Simulation summary

r2SCAN+rVV10 gives I4/mmm SrO2(001) on Fd-3m C(100) a shortest nearest-neighbor distance across the interface of 1.28 Å and an interface dipole of 0.0703 eV. r2SCAN+rVV10 gives HfTe$_2$(0001) [P-3m1] on a Ba$_5$Ta$_4$O$_{15}$(0001) [P-3m1] substrate a shortest nearest-neighbor distance across the interface of 3.42 Å and an interface dipole of 0.410 eV. r2SCAN+rVV10 gives Au(100) [Fm-3m] on a Cu$_3$TaSe$_4$(100) [P-43m] substrate a shortest nearest-neighbor distance across the interface of 2.60 Å. r2SCAN+rVV10 predicts that Fm-3m CoSi2(110) on I41/a SrZnF4(001) has a shortest nearest-neighbor distance across the interface of 1.69 Å and an interface dipole of 0.324 eV. r2SCAN+rVV10 predicts that Au(111) [Fm-3m] on an OsP$_2$(001) [Pnnm] substrate has a shortest nearest-neighbor distance across the interface of 2.41 Å and an interface dipole of 0.0474 eV. r2SCAN+rVV10 predicts that TaNi$_2$(001) [I4/mmm] on a MoS$_2$(0001) [P6$_3$/mmc] substrate has a shortest nearest-neighbor distance across the interface of 2.16 Å and an interface dipole of 0.290 eV. r2SCAN+rVV10 gives NbRh$_3$(100) [Pm-3m] on a TlBiS$_2$(10-14) [R-3m] substrate a shortest nearest-neighbor distance across the interface of 2.29 Å and an interface dipole of 1.03 eV. r2SCAN+rVV10 gives PdTe$_2$(0001) [P-3m1] on a BaZnO$_2$(10-10) [P3$_1$21] substrate a shortest nearest-neighbor distance across the interface of 2.05 Å and an interface dipole of 1.95 eV. r2SCAN+rVV10 gives SrMg(100) [Pm-3m] on a Ba$_3$In$_2$O$_6$(001) [I4/mmm] substrate a shortest nearest-neighbor distance across the interface of 1.92 Å and an interface dipole of 0.896 eV. r2SCAN+rVV10 predicts that PdCoO$_2$(01-12) [R-3m] on an YInO$_3$(11-20) [P6$_3$cm] substrate has a shortest nearest-neighbor distance across the interface of 2.02 Å and an interface dipole of 1.02 eV. r2SCAN+rVV10 predicts that Ta(110) [Im-3m] on a Dy$_2$O$_3$(110) [Ia-3] substrate has a shortest nearest-neighbor distance across the interface of 2.00 Å and an interface dipole of 3.35 eV. r2SCAN+rVV10 gives P-6m2 LiPd(10-10) on R-3m B(11-20) a shortest nearest-neighbor distance across the interface of 2.12 Å and an interface dipole of 0.0134 eV. r2SCAN+rVV10 gives LaTe(100) [Fm-3m] on an YVO$_4$(110) [I4$_1$/amd] substrate a shortest nearest-neighbor distance across the interface of 2.27 Å and an interface dipole of -1.84 eV. r2SCAN+rVV10 gives Al(100) [Fm-3m] on a BeAl$_2$O$_4$(100) [Pnma] substrate a shortest nearest-neighbor distance across the interface of 1.95 Å and an interface dipole of 2.24 eV. r2SCAN+rVV10 predicts that GaP(100) [F-43m] on a Ca$_2$Ta$_2$O$_7$(100) [Fd-3m] substrate, lattice match 2 has a shortest nearest-neighbor distance across the interface of 1.85 Å and an interface dipole of -0.341 eV. r2SCAN+rVV10 predicts that Zr(10-10) [P6$_3$/mmc] on a Bi$_{12}$GeO$_{20}$(100) [I23] substrate has a shortest nearest-neighbor distance across the interface of 1.93 Å and an interface dipole of -0.167 eV. r2SCAN+rVV10 predicts that Pd(111) [Fm-3m] on a CdSe(110) [F-43m] substrate, lattice match 3 has a shortest nearest-neighbor distance across the interface of 2.39 Å and an interface dipole of 0.723 eV. r2SCAN+rVV10 gives MgMoN$_2$(10-12) [P6$_3$/mmc] on an InP(100) [F-43m] substrate a shortest nearest-neighbor distance across the interface of 1.65 Å. r2SCAN+rVV10 predicts that BaNb$_7$O$_9$(001) [P4/mmm] on an InN(11-20) [P6$_3$mc] substrate has a shortest nearest-neighbor distance across the interface of 2.22 Å and an interface dipole of -1.09 eV. r2SCAN+rVV10 predicts that bcc Na(100) deposited on hexagonal BaNiO3(11-20) has a shortest nearest-neighbor distance across the interface of 2.23 Å and an interface dipole of -1.65 eV. r2SCAN+rVV10 gives MnPt(101) [P4/mmm] on an AlInN$_2$(010) [Pmc2$_1$] [wurtzite (10-10)] substrate a shortest nearest-neighbor distance across the interface of 2.00 Å and an interface dipole of 0.577 eV. r2SCAN+rVV10 gives Au(100) [Fm-3m] on a Ba$_2$CaWO$_6$(001) [I4/m] substrate a shortest nearest-neighbor distance across the interface of 2.19 Å and an interface dipole of 2.54 eV. r2SCAN+rVV10 predicts that ZrOS(100) [P2$_1$3] on a GaAs(100) [F-43m] substrate, lattice match 2 has a shortest nearest-neighbor distance across the interface of 2.39 Å and an interface dipole of -0.137 eV. r2SCAN+rVV10 gives Pnma NaMgF3(001) on P3221 SiO2(10-10) a shortest nearest-neighbor distance across the interface of 1.63 Å. r2SCAN+rVV10 gives Sr(10-11) [P6$_3$/mmc] on a CaZn$_2$As$_2$(10-11) [P-3m1] substrate a shortest nearest-neighbor distance across the interface of 3.10 Å and an interface dipole of -0.938 eV. r2SCAN+rVV10 gives Nb(100) [Im-3m] on an In$_2$Ge$_2$O$_7$(010) [C2/m] substrate, lattice match 2 a shortest nearest-neighbor distance across the interface of 2.08 Å and an interface dipole of -0.765 eV. r2SCAN+rVV10 predicts that TiAl(101) [P4/mmm] on a Si$_3$N$_4$(10-10) [P31c] substrate has a shortest nearest-neighbor distance across the interface of 1.90 Å and an interface dipole of -1.61 eV. r2SCAN+rVV10 gives NdCd(110) [Pm-3m] on a BN(0001) [P6$_3$/mmc] substrate a shortest nearest-neighbor distance across the interface of 2.91 Å and an interface dipole of 1.52 eV. r2SCAN+rVV10 predicts that Pm-3m YZn(100) on P4/nmm Ba2OTe(001) has a shortest nearest-neighbor distance across the interface of 2.80 Å and an interface dipole of 1.75 eV. r2SCAN+rVV10 predicts that Nb$_5$Se$_4$(100) [I4/m] on a CuGaS$_2$(103) [I-42d] substrate has a shortest nearest-neighbor distance across the interface of 2.38 Å and an interface dipole of -1.52 eV. r2SCAN+rVV10 predicts that Y$_2$BiO$_2$(101) [I4/mmm] on a Tm$_2$O$_2$S(01-11) [P-3m1] substrate has a shortest nearest-neighbor distance across the interface of 2.16 Å and an interface dipole of -0.580 eV. r2SCAN+rVV10 predicts that PrMg$_2$(111) [Fd-3m] on an InGaN$_2$(100) [Pmc2$_1$] [wurtzite (11-20)] substrate has a shortest nearest-neighbor distance across the interface of 2.02 Å and an interface dipole of -1.16 eV.